{"formula": "AuHgLu2", "sg": "Fm-3m", "xc": "DFT (r2SCAN)", "spectral width of the hyperbolic region [eV]": 0.00, "chroma C*": 2.4, "lightness L*": 73, "a* (CIE 1976 L*a*b*)": 1, "CIE b*": 2, "minimum plasma energy over polarizations [eV]": 5.87}
{"formula": "N6Zn", "sg": "C2", "experimental value": "N6Zn (phase not stated): formation enthalpy 52 kcal/mol (298.15 K)", "xc": "r2SCAN+rVV10", "enthalpy of formation [eV per atom]": 0.35}